Within r²SCAN, dissolved Ca in Mo3Si (Pm-3n) (element-rich limits at μi = μi(pure element) or where a vacancy formation energy reaches zero, other compounds neglected) (remark: this method missed its lab check) is found to have an equilibrium activation energy of diffusion by Mo vacancies, from its most stable site (Mo-rich) of 4.86 eV and an equilibrium activation energy of diffusion by Mo vacancies, from its most stable site (Si-rich) of 4.42 eV.